Formula  Case  Method  Remark  Most-stable-site segregation energy, bulk Al3Sc same-site reference, negative when bound [eV]
Ti substituting for Al at the Σ3 (112)[1-10] symmetric tilt grain boundary in L12 Al3Sc  0.61 solute atoms per nm²  RPBE  not checked against measurements  -1.10